Task: estimate the PBE0 result for a complex of a lanthanum atom occupying a calcium lattice site and hydrogen in an interstitial position in calcium difluoride in Fm$\bar{3}$m (remark: the host may rearrange around La_Ca–H_i(-1)).
Answer: binding energy (positive if they attract) (La_Ca(0) + H_i(-1) → La_Ca–H_i(-1)) 0.70 eV

Q: What does r2SCAN give for a (100)-oriented YCoGe surface in Pnma (Y-terminated, with Co beneath)?
A: The tensile surface stress averaged over directions is 1.6 N/m.

Q: What does r2SCAN give for a complex of a gallium atom occupying a zirconium lattice site and an yttrium atom occupying a zirconium lattice site in monoclinic zirconium oxide?
A: The binding energy (positive if they attract) (Ga_Zr(-1) + Y_Zr(-1) → Ga_Zr–Y_Zr(-2)) is 0.04 eV.

Q: What does r²SCAN+rVV10 give for the Ag_Sn–Sn_Ag double antisite in Ag$_{2}$SnTeS$_{2}$ in Imm2 (charge: 0) (remark: ends as another defect, in which an exchanged atom lies far from the site that it was given)?
A: The energy to exchange two nearby atoms is 1.68 eV.

Q: What does r²SCAN with HSE06 band edges give for a silicon antisite on the beryllium site in BeZnSi$_{2}$As$_{4}$ in I$\bar{4}$ (remark: further charges may be stable)?
A: The unpaired electrons (charge +2) is 0.00, the unpaired electrons (charge +1) is 1 and the unpaired electrons (charge 0) is 0.00.

Task: estimate the HSE06 result for a complex of a boron atom occupying an aluminum lattice site and a germanium atom occupying an aluminum lattice site in w-aluminium nitride.
Answer: binding energy (positive if they attract) (B_Al(0) + Ge_Al(+1) → B_Al–Ge_Al(+1)) 0.08 eV and binding energy (positive if they attract) (B_Al(0) + Ge_Al(-1) → B_Al–Ge_Al(-1)) 0.67 eV

Task: estimate the r²SCAN with HSE06 band edges result for interstitial As in C in Fd-3m.
Answer: unpaired electrons (charge +2) 1

Q: What does HSE06 give for an oxygen atom occupying a fluorine lattice site in thorium nitride fluoride in R$\bar{3}$m?
A: The transition level above valence band (0/-1) is 0.04 eV and the transition level below conduction band (0/-1) is 3.24 eV.

Q: What does HSE06 give for a nitrogen atom occupying a selenium lattice site in ordered CdTe$_{0.5}$Se$_{0.5}$ in I$\bar{4}$2d?
A: The transition level above valence band (0/-1) is 0.05 eV and the transition level below conduction band (0/-1) is 1.42 eV.

Q: What does r²SCAN+rVV10 with HSE06 band edges give for an arsenic antisite on the aluminum site in In$_{2}$AlAs$_{3}$ in I$\bar{4}$m2?
A: The emission width at 300 K (electron capture at charge +1) is 0.24 eV.

Q: What does r2SCAN give for a (0001)-oriented WRu$_{3}$ surface in P$\bar{6}$m2 (Ru-terminated, with W beneath)?
A: The work function is 4.50 eV.

Q: What does r²SCAN+rVV10 with HSE06 band edges give for a nitrogen atom occupying a tellurium lattice site in ordered Sr$_{0.5}$Ca$_{0.5}$Te$_{0.5}$Se$_{0.5}$ in R3m (remark: further charges may be stable)?
A: The unpaired electrons (charge 0) is 1 and the unpaired electrons (charge -1) is 0.00.

Q: What does r²SCAN with HSE06 band edges give for a chlorine atom occupying an oxygen lattice site in hafnium oxysulfide in P2$_{1}$3 (defect formation energy minimized over growth conditions)?
A: The formation energy with Fermi level at valence band top (charge +1) is -0.51 eV and the formation energy with Fermi level at valence band top (charge 0) is 3.22 eV.

Q: What does r2SCAN give for a (100)-oriented MnFe$_{2}$Ge$_{2}$ surface in Pmma (terminated by a half layer of MnFe, with FeGe$_{2}$ beneath)?
A: The moment within spheres of topmost atoms (Mn) is 4.01 μB and the moment within spheres of topmost atoms (Fe) is 2.86 μB.

Q: What does r2SCAN give for a (111)-oriented Ca$_{3}$ZnO$_{4}$ surface in P4/mmm (terminated by a half layer of CaO, with CaO and ZnO beneath)?
A: The outer atoms move out from slab middle (Ca) is 0.07 Å and the outer atoms move out from slab middle (O) is 0.06 Å.

Q: What does r2SCAN give for a (0001)-oriented LaAl$_{12}$O$_{19}$ surface in P6$_{3}$mc (LaO$_{3}$-terminated, with Al beneath and, on the other side, Al-terminated, with 4 O, 3 Al and O beneath)?
A: The mean surface energy is 0.59 J/m² and the mean tensile surface stress averaged over directions is 0.6 N/m.